{"compound": "InGa3Te4", "space_group": "P3m1", "method": "PBE+D3(BJ)", "theoretical smallest direct gap [eV]": 0.273}
{"compound": "AlSe", "system": "nanosheet, +1.5% uniaxial strain along the shortest lattice vector", "method": "HSE06@PBE", "theoretical smallest direct gap [eV]": 3.135}